Simulation summary

With PBEsol, with HSE06's band energies, we obtain for ordered Cd$_{0.5}$Zn$_{0.5}$Te (space group I-42d, tetragonal) (carriers: holes) an acoustic-phonon share of the inverse hole mobility 1/μ$_{h}$ (nearest 5%) of 5 % and a hole DOS effective mass from the HSE06 band structure of 0.62 m₀.